DFT results

With DFT (r2SCAN), we obtain for ThMn₂Ge₂ (space group I4/mmm, no. 139) a site magnetic moment (max.) of 3.61 μ_B, a μ_0M_s of 0.00 T, an abs((N_↑ − N_↓)/(N_↑ + N_↓)) at EF of 0.00 % and an energy of the lowest non-ferromagnetic order relative to the ferromagnetic state of -134 meV per magnetic atom. When ThMn2Ge2 (phase not stated) is measured, the ordered moment is 1.8 μB (for Mn, 80 K, approximate, common to the compound series, neutron diffraction).
With DFT (r2SCAN), we obtain for Ti₃PdC₂ (space group P6₃/mmc, no. 194) (remark: the magnetic order is undecided) a site magnetic moment (max.) of 0.08 μ_B, a μ_0M_s of 0.06 T, an abs((N_↑ − N_↓)/(N_↑ + N_↓)) at EF of 17 % and an energy of the lowest non-ferromagnetic order relative to the ferromagnetic state of 2 meV per magnetic atom.
With DFT (r2SCAN), we obtain for Ba2LuO4 (space group I4/mmm) a site magnetic moment (max.) of 0.26 μ_B, a μ_0M_s of 0.10 T, an abs((N_↑ − N_↓)/(N_↑ + N_↓)) at EF of 96 % and an energy of the lowest non-ferromagnetic order relative to the ferromagnetic state of 7 meV per magnetic atom.
Calculations on Ti₃Sn (space group Pm3̄n, no. 223) with DFT (r2SCAN) yield a site magnetic moment (max.) of 0.84 μ_B, a μ_0M_s of 0.56 T, an abs((N_↑ − N_↓)/(N_↑ + N_↓)) at EF of 2 % and an energy of the lowest non-ferromagnetic order relative to the ferromagnetic state of 19 meV per magnetic atom.